First-principles data

1. GaN (0001) slab carrying 0.75 F per top Ga, top Ga atom (originally bonded to 3 N and 3 F) carrying 1 Br (the surface has 1 F fewer), 1.40 nm² cell: r²SCAN+rVV10 (remark: the polar slab has an unscreened field) Bader charge of the Ga atom 1.82 e, outward displacement of the Ga atom -0.06 Å, length of the Ga atom's shortest bond to the surface 1.93 Å, number of the Ga atom's remaining bonds to the surface 5